Computed values

## amorphous InGaZnO4 of low density (5.24 g/cm³), O atom (bonded to 1 In, 1 Ga and 1 Zn; 3.65 Å from the defect) at interstitial H (charge +1; as a hydroxyl; nearest metals Ga at 2.3 Å, Zn at 2.6 Å, In at 2.6 Å, Zn at 3.1 Å and Zn at 3.4 Å)
HSE06 on r2SCAN geometries results
remark: such values missed their lab check; a learned potential made the glass
quadrupole coupling C_Q of ¹⁷O: 5.37 MHz

## amorphous In-Ga-Zn oxide (In:Ga:Zn = 5:1:6), O atom (of a hydroxyl; neighbours Ga at 2.05 Å (which has 5 O), Zn at 2.12 Å (5 O), In at 2.22 Å (5 O); H at 0.984 Å; 0.98 Å from the defect) at interstitial H (charge +1; as a hydroxyl; nearest metals Zn at 2.6 Å, Ga at 2.7 Å, Zn at 2.8 Å, Zn at 2.8 Å and In at 2.9 Å)
HSE06 on r2SCAN geometries results
remark: such values missed their lab check; a learned potential made the glass
quadrupole coupling C_Q of ¹⁷O: -5.98 MHz
field-gradient asymmetry η: 0.60